DFT results

Formula & Symmetry & System & Method & Remark & Result \\
\hline
Al3 Ru2 & #139 & diffusion of interstitial C & RPBE on rescaled r2SCAN geometries & not checked against measurements & migration barrier for diffusion along [001] (without zero-point energy) 1.68 eV; migration barrier for diffusion along [001] (with zero-point energy from r2SCAN) 1.66 eV \\
ruthenium dioxide (RuO$_{2}$) & #136 & diffusion of interstitial S & r²SCAN & not checked against measurements; run without spin, though r2SCAN would give the crystal moments; a lower path may have been missed & migration barrier for diffusion along [001] (without zero-point energy) 1.71 eV; migration barrier for diffusion along [001] (with zero-point energy) 1.64 eV \\